With r2SCAN+rVV10 shifted to the HSE06 gap, we obtain for Ca₃SbP (space group C2/m, monoclinic) a refractive index at 589 nm (along b) of 3.28, a refractive index at 589 nm (at 26° from a) of 3.37 and a refractive index at 589 nm (at 10° from c) of 3.49.

With DFT-r2SCAN, we obtain for In₃Ga (space group Fm3̄m, cubic) a volume of 25 Å³ per atom.

With DFT-r2SCAN, we obtain for Sr5YIn6 (space group Immm) a bulk modulus of 35 GPa.

With r2SCAN+U+rVV10, we obtain for K₂InVI₆ (space group R3, rhombohedral) a formation energy of -1.0 eV per atom.

Calculations on monoclinic potassium hexachlorotellurate(IV) with r2SCAN+rVV10 yield a theoretical least direct gap with spin-orbit coupling of 2.78 eV.

With r2SCAN+U+rVV10, we obtain for TlCaMnCl₆ (space group P3̄, trigonal) a distance to the next valence band of its spin of 0.11 eV.

With r2SCAN+rVV10, we obtain for Rb₂KAt₃ (space group P3̄m1, trigonal) a field gradient Vzz (Rb) of -0.33 ×10²¹ V/m², a field gradient's asymmetry (Rb) of 0.00, a quadrupole coupling size (Rb) of 1.05 MHz, a highest NQR line (Rb) of 0.526 MHz, a field gradient Vzz (K) of 0.23 ×10²¹ V/m² and a field gradient's asymmetry (K) of 0.00.

With r2SCAN+U, we obtain for CoNb3(PO4)6 (space group P1) an elastic constant (C11) of 132 GPa, an elastic constant (C12) of 34.2 GPa, an elastic constant (C13) of 52.3 GPa, an elastic constant (C22) of 140 GPa, an elastic constant (C23) of 51.6 GPa and an elastic constant (C33) of 69.0 GPa.